Computed values

Calculations on Li2O5Sc2Se2Sr3 in I4/mmm, tetragonal with r2SCAN yield a volume of 16 Å³ per atom. With LDA, we obtain for TlS3Cl in R3m a volume of 25 Å³ per atom. Calculations on Mg4AuAl intermetallic in I422, tetragonal with PBEsol yield a density of states within about 0.2 eV of the Fermi level of 0.396 states/eV per atom, a Drude plasma energy (mean over directions) of 6.525 eV, a Drude plasma energy (in the basal plane) of 6.458 eV, a Drude plasma energy (along c) of 6.658 eV, a resistivity times mean free path, ρλ (mean over directions) of 10.72 10⁻¹⁶ Ω m² and a resistivity times mean free path, ρλ (in the basal plane) of 10.77 10⁻¹⁶ Ω m². Calculations on lithium barium zirconium sulfide (Li2Ba2ZrS5) in C2/m, monoclinic with r2SCAN yield a lattice constant a of 13.66 Å, a lattice constant b of 4.028 Å, a lattice constant c of 9.700 Å, a density of 3.819 g/cm³, a mean distance to the nearest neighbour of 2.551 Å and a β of the conventional cell of 118.3 °.